Compound & Symmetry & Case & Theory & Density of states within about 0.4 eV of the Fermi level [states/eV per atom] \\
\hline
monoclinic Zr2PtNiGe4 & Pm & Sb-on-Ge substitution (next to 2 Ni and 1 Pt), site fraction 1/16 & LDA & 0.520 \\
tetragonal MgPd3Au12 & P4/mmm & Pt-on-Pd substitution (site 2 of 2), site fraction 1/6 & optPBE-vdW & 0.343 \\
orthorhombic La2Pt4AlSi3 & C222 & Ge-on-Si substitution (4-fold site), site fraction 1/9 & r²SCAN & 0.488 \\
cubic MgIr2In & Fm-3m & neutral In vacancy, 32-atom host supercell & r2SCAN+SOC & 0.576 \\
hexagonal ZrCu2Sn & P63/mmc & neutral interstitial H, 32-atom host supercell & r²SCAN & 0.336 \\
monoclinic PdAu3Cu3Sn5 & Cm & neutral Cu vacancy (next to 1 Au, 1 Cu, 1 Pd and 5 Sn), 36-atom host supercell & LDA & 0.393 \\
hexagonal tungsten monophosphide & P-6m2 & - & r2SCAN-L & 0.406 \\
tetragonal Ta2MoCo9 & P4/mmm & Cu-on-Co substitution (site 3 of 4), site fraction 1/36 & HSEsol & 0.447 \\
orthorhombic Ta4IrC2 & Cmcm & neutral Ta on the Ir site, 42-atom host supercell & HSEsol & 0.368 \\
HfNbSn2S8 & P3m1 & - & GGA-PBEsol & 0.207 \\
Hf4GaC2Te & Amm2 & - & r²SCAN & 0.256 \\
CrB-type scandium monosilicide & - & Ru-on-Si substitution, site fraction 1/14 & r²SCAN & 0.553 \\